DFT results

* InSnBi [P3m1]: GGA-PBEsol density of states N(E) averaged over approximately EF ± 0.2 eV 0.530 states/eV per atom, Fermi velocity averaged over the Fermi surface 10.86 10⁵ m/s
* La2Ir2Pt2P3 [I-4m2], (100) surface, 6.1 Å film: HISS vacuum work function 4.2 eV
* Li4ZnN2 [R-3m], neutral Li antisite on the Zn site, supercell size: 28 atoms, reference: pure elements: PBEsol+D3(BJ) (remark: doubtful: it includes the strain energy of another functional's geometry) defect formation enthalpy ΔHf 1.2 eV
* AsSb5 [Cm]: r²SCAN+D3(BJ) atomic volume 32 Å³ per atom
* YNi2CuGa4 [R-3m]: vdW-DF2 density of states N(E) averaged over approximately EF ± 0.2 eV 0.443 states/eV per atom
* NiAgCu2Al6 [Cm], (010) surface, 6.2 Å film: r²SCAN vacuum work function 4.7 eV
* GaSb (gallium antimonide) [I-4m2], (100) face, thickness t = 5.5 Å: HSE vacuum work function 4.5 eV; vs observed: GaSb (F-43m): work function = 4 eV (single crystal, (100) face, p-type)
* HgZnS2, (110) surface slab, slab thickness of about 8 Å, indexed in the ordered cell, S atoms nearest the surface replaced with Se: vdW-DF2 electron affinity (EA) 4.7 eV
* Ni3Cu4 [C2/m], (100) face, thickness t = 12.3 Å: GGA-PBEsol vacuum work function 4.8 eV
* KAg2VO4 [I-42m], (100) surface, 14.5 Å film: HSE electron affinity (EA) 3.5 eV
* Hf3Nb2C3N2 [I4/mmm], (110) surface, 9.0 Å film: HSEsol density of states N(E) averaged over approximately EF ± 0.2 eV 0.210 states/eV per atom
* NiZnAs [P4/nmm], (001) surface, 11.0 Å film: PBEsol+DMFT largest paramagnetic-state d-shell local moment at long times 0.073 Bohr magnetons, largest instantaneous d-shell magnetic moment 0.956 Bohr magnetons, quasi-particle mass in units of the bare band mass 1.223
* Sc6Ir5Pt [Cmmm], (010) face, thickness t = 6.6 Å: r²SCAN surface energy 2.0 J m-2
* Pt5Al [P-62m], (10-10) surface, 16.6 Å film: HSE vacuum work function 5.2 eV
* HgZn2S3 [Fdd2]: GGA-PBEsol bulk modulus B0 72 GPa
* NiAu8 [I4/mmm]: EAM (force field) atomic volume 16 Å³ per atom
* Cs4ClI3 [Cmmm], Ba replacing Cs (next to 1 Cl and 5 I), 1 of 16 replaced: GGA-PBEsol (remark: doubtful) M_tot per cell 0.495 Bohr magnetons, maximum local spin moment 0.051 Bohr magnetons
* Na3BrI2 [Immm], neutral Na vacancy (site 2 of 2), calculated in a cell of 30 atoms: DFT-LDA (remark: doubtful) M_tot per cell 0.485 Bohr magnetons, maximum local spin moment 0.084 Bohr magnetons
* Mo4S2Te5Se [Pm]: SCAN+rVV10 E_form -0.5 eV/atom
* Ti2Ru3Al [P4/mmm], (101) face, thickness t = 8.6 Å: r²SCAN mean NN distance 2.505 angstrom, vertical distance between the film's topmost and bottommost nuclei 7.454 angstrom, shortest interatomic distance 2.401 angstrom
* Y2C3N6 [C2/m], Cd substituting for Y, 1 in 8: GGA-PBEsol calculated largest gap near EF 2.439 eV, calculated energy gap between occupied and unoccupied states 0.000 eV
* NaAl2TaO6 [R-3]: HSE calculated bandgap 6.1 eV
* D022 VAl3 [I4/mmm], Co substituting for Al (site 2 of 2), 1 in 27: r²SCAN (remark: doubtful: the average over energy may be far from the value at the Fermi level itself, and can even change the other way) density of states N(E) averaged over approximately EF ± 0.4 eV 0.323 states/eV per atom
* Zr3Au2In [P4/mmm], neutral Zr vacancy (next to 4 Au, 4 In and 4 Zr), 24-atom cell: r²SCAN density of states N(E) averaged over approximately EF ± 0.4 eV 0.906 states/eV per atom
* CsMnVCl6 [P312], (11-20) face, thickness t = 9.5 Å: r²SCAN ionization potential 6.1 eV
* SnGe2SiSeS7 [P1]: PET-OMat-S (machine-learned potential) E_form -0.4 eV/atom
* Sc2VAsO8 [I-4m2]: HSE atomic volume 12 Å³ per atom
* AgIn8 [I4/mmm], (100) surface, 4.9 Å film: r²SCAN vacuum work function 4.3 eV
* TbZrSb [I4/mmm]: GGA-PBEsol magnetic moment per atom 2.1 μB/atom
* RaAs3 [C2/m], Cs replacing Ra, 1 of 8 replaced: r²SCAN substitution energy 1.5 eV
* CaScCuS2Te [Cmcm], neutral Cu self-interstitial, supercell size: 36 atoms, reference: pure elements: GAM (remark: doubtful: it includes the strain energy of another functional's geometry) defect formation enthalpy ΔHf 1.5 eV
* GaB2As2Sb [Cm]: DFT-LDA density of states N(E) averaged over approximately EF ± 0.4 eV 0.116 states/eV per atom